amorphous In-Ga-Zn oxide (In:Ga:Zn = 2:1:3), In atom (neighbours O at 2.09, 2.14, 2.18, 2.19, 2.20 and 2.39 Å; nearest metal Zn at 2.95 Å), defect-free, quenched sample 5 by r2SCAN ΔSCF (remark: not checked against measurements; a learned potential made the glass) → In 3d core-level binding energy shift relative to the In average in the defect-free film -0.04 eV
amorphous indium-gallium oxide (2:1 In:Ga), In atom (neighbours O at 2.11, 2.14, 2.22, 2.25, 2.28 and 2.29 Å; nearest metal Ga at 3.14 Å; 2.23 Å from the defect) at an O vacancy (charge +2; the missing O was bonded to 2 In and 1 Ga; nearest metals In at 2.2 Å, In at 2.2 Å, Ga at 2.9 Å, In at 3.1 Å and Ga at 3.2 Å) by LAK ΔSCF on r2SCAN geometries (remark: not checked against measurements; a learned potential made the glass; without the cell's charged background, about 0.2 eV higher per unit of positive charge) → In 3d core-level binding energy shift relative to the In average in the defect-free film 0.23 eV
amorphous indium-zinc oxide (1:2 In:Zn), In atom (with a share of the trapped electrons; neighbours O at 2.19, 2.20, 2.21, 2.26 and 2.28 Å; nearest metal Zn at 2.82 Å; 6.67 Å from the defect) at interstitial H (charge -1; as a hydroxyl; nearest metals Zn at 2.7 Å, In at 2.7 Å, Zn at 2.8 Å, Zn at 3.1 Å and Zn at 3.1 Å) by LAK ΔSCF on r2SCAN geometries (remark: not checked against measurements; a learned potential made the glass; it may ionize in a larger cell; metals trap two of the electrons, and in HSE06 such forms are almost never as stable as charge +1; includes a lasting rearrangement of the glass; without the cell's charged background, about 0.2 eV higher per unit of positive charge) → In 3d core-level binding energy shift relative to the In average in the defect-free film -0.41 eV
amorphous In-Ga-Zn oxide (In:Ga:Zn = 4:1:1), In atom (with a share of the trapped electrons; neighbours O at 2.19, 2.22, 2.38 and 2.50 Å; nearest metal Ga at 2.70 Å; 1.72 Å from the defect) at an O vacancy holding one H (charge -1; as H on metal; the missing O was bonded to 2 In, 1 Ga and 1 Zn; nearest metals In at 1.7 Å, Ga at 1.8 Å, Zn at 2.3 Å, In at 2.5 Å and Zn at 3.8 Å) by HSE06 ΔSCF on r2SCAN geometries (remark: not checked against measurements; a learned potential made the glass; metals trap two of the electrons, and in HSE06 such forms are almost never as stable as charge +1; without the cell's charged background, about 0.2 eV higher per unit of positive charge) → In 3d core-level binding energy shift relative to the In average in the defect-free film 0.23 eV
amorphous indium-gallium oxide (3:1 In:Ga), In atom (with a share of the trapped electrons; neighbours O at 2.06, 2.08, 2.20 and 2.24 Å; nearest metal In at 3.01 Å; 1.96 Å from the defect) at an O vacancy (charge 0; the missing O was bonded to 3 In and 1 Ga; nearest metals In at 1.7 Å, In at 2.0 Å, Ga at 2.4 Å, In at 2.7 Å and In at 3.6 Å) by HSE06 ΔSCF on r2SCAN geometries (remark: not checked against measurements; a learned potential made the glass) → In 3d core-level binding energy shift relative to the In average in the defect-free film -0.39 eV
amorphous In-Ga-Zn oxide (In:Ga:Zn = 3:1:2), nearest metal to an H on metal at an O vacancy holding two H (charge 0) by r2SCAN ΔSCF (remark: not checked against measurements; a learned potential made the glass; some sites include a lasting rearrangement of the glass) → avg. ΔBE(In 3d) (8 In sites, vs. mean In BE of the defect-free film) 0.12 eV, In 3d CLS (min. of 8 In sites, site BE minus average In BE in the defect-free film) -0.19 eV, In 3d BE shift vs. the defect-free film's In mean (highest of 8 sites occupied by In) 0.42 eV, 1σ of the In 3d CLS (N = 8 sites with In as that atom) 0.19 eV, In 3d XPS binding energy shift from the indium average of the defect-free film, mean of the 3 sites coordinated to 4 O and 1 H 0.14 eV, In 3d XPS binding energy shift from the indium average of the defect-free film, mean of the 3 sites coordinated to 5 O and 1 H 0.15 eV
monoclinic HfO2 (P21/c), In on Hf's site next to In on Hf's site, charge 0, atom: In with 7 O at 2.09 to 2.42 Å, part of the defect by HSE06 ΔSCF on r2SCAN geometries (remark: such values missed their lab check, which had only other elements) → ΔEB(In 3d) relative to In_Hf (q = -1) 0.62 eV
amorphous In-Ga-Zn oxide (In:Ga:Zn = 3:1:1), In atom (neighbours O at 2.15, 2.18, 2.21, 2.23, 2.24 and 2.29 Å; nearest metal Zn at 3.14 Å; 2.35 Å from the defect) at interstitial H (charge +1; as a hydroxyl; nearest metals In at 2.4 Å, Zn at 2.5 Å, Zn at 2.6 Å, In at 2.6 Å and In at 2.6 Å) by HSE06 ΔSCF on r2SCAN geometries (remark: not checked against measurements; a learned potential made the glass; without the cell's charged background, about 0.2 eV higher per unit of positive charge) → In 3d core-level binding energy shift relative to the In average in the defect-free film 0.29 eV